{"compound": "CH3C(ads) → CH3(ads) + C(ads) on mixed-terminated (Al/Rh) RhAl(110)", "method": "r²SCAN+rVV10//rev-vdW-DF2", "remark": "not checked against measurements", "reaction energy E_rxn, non-interacting separate adsorbates [eV]": 1.08}
{"compound": "bare Mo(110) facet", "system": "reaction TaCl5 → TaCl4* + Cl* (dissociative adsorption), 1.12 nm² cell", "method": "r²SCAN+rVV10", "remark": "not checked against measurements; other bonds change too", "overall reaction energy, from the separated reactants to the product [eV]": -5.43}
{"compound": "reaction PH3* → PH2* + H* on Ru/Si-terminated CsCl-type RuSi(110)", "method": "r²SCAN+rVV10//rev-vdW-DF2", "remark": "not checked against measurements", "reaction energy E_rxn, non-interacting separate adsorbates [eV]": -0.16}
{"compound": "methylated amorphous SiO2 (a model of SiOCH), with 2.8 Si-CH3 and 1.4 OH per nm²", "system": "reaction O-[C3H9Si]* + Ta(NMe2)5 → O-Ta(NMe2)4* + [C3H9Si]NMe2 (Ta(NMe2)5 = pentakis(dimethylamido)tantalum) at a full inhibitor layer of (dimethylamino)trimethylsilane (bound by SiMe3(NMe2) + H* → SiC3H9* + C2H7N; 0.7 per nm²), 1.45 nm² cell", "method": "HSE06-D3(BJ)//r²SCAN+rVV10", "remark": "not checked against measurements; one patch of a glass that a learned potential made; the separated products may be too high; the slab may have a lower form", "reaction energy between isolated reactants and isolated products [eV]": -0.52}
{"compound": "reaction RhH(CO)4* + H* → Rh(CO)4* + H2* on the Rh(111) surface", "method": "RPBE//rev-vdW-DF2", "remark": "this method puts whole depositions too far uphill; a bond is so stretched that an adsorbate may be little more than its pieces; a ligand is bound by another atom than usual", "reaction energy E_rxn, non-interacting separate adsorbates [eV]": -0.29}
{"compound": "CCC* → C2* + C* on Si-terminated Mo5Si3(110)", "method": "RPBE//rev-vdW-DF2", "remark": "not checked against measurements", "reaction energy E_rxn, non-interacting separate adsorbates [eV]": 1.43}
{"compound": "reaction cyclo[CH(SiCl2)CHCHCHCH]* → cyclo[CH(SiCl)CHCHCHCH]* + Cl* on Ni/Si-terminated NiSi(010) (axes b < a < c)", "method": "r²SCAN+rVV10//rev-vdW-DF2", "remark": "not checked against measurements", "reaction energy E_rxn, non-interacting separate adsorbates [eV]": -0.34}
{"compound": "CH3(ads) → CH2(ads) + H(ads) on NiAl(110) with mixed Al/Ni termination", "method": "optB88-vdW//rev-vdW-DF2", "remark": "not checked against measurements", "reaction energy E_rxn, non-interacting separate adsorbates [eV]": 0.43}
{"compound": "the reaction CHCCHCCCH* + O* → CHCCCHCC* + OH* on Ru(10-11)", "method": "rev-vdW-DF2", "remark": "not checked against measurements", "reaction energy E_rxn, non-interacting separate adsorbates [eV]": 0.53}
{"compound": "Ir(111) bearing 1.0 terrace Br per nm²", "system": "etch step *IrBr + *Br → IrBr2(g) (the Ir is an adatom, and takes Br from the terrace), 1.02 nm² cell", "method": "r²SCAN+rVV10", "remark": "not checked against measurements; the open-shell product is less sure", "reaction energy including product desorption [eV]": 5.01, "desorption energy (E_des) of the gas-phase product [eV]": 4.78}
{"compound": "the reaction Ir(CH3CH(CH2)CH3)(CO)3* → Ir(CH3C(CH2)CH3)(CO)3* + H* on Al/Ir-terminated IrAl(110)", "method": "rev-vdW-DF2", "remark": "this method puts whole depositions too far uphill", "reaction energy E_rxn, non-interacting separate adsorbates [eV]": -0.18}
{"compound": "reaction Hf(N(CH3)2)2* → Hf(CH3NCH2)(N(CH3)2)* + H* on Si-terminated HfSi(210) (axes b < c < a)", "method": "RPBE//rev-vdW-DF2", "remark": "this method puts whole depositions too far uphill", "reaction energy E_rxn, non-interacting separate adsorbates [eV]": 0.14}